First-principles data

We ran DFT-r2SCAN on the calcium rhodium platinum arsenide Ca2Rh3PtAs4 (P-4m2) and found that its volume is 18.2 A^3/atom.

We ran r²SCAN+U on the lanthanum iron americium oxide LaFe2AmO6 (Pmn21) and found that its volume is 12.0 A^3/atom.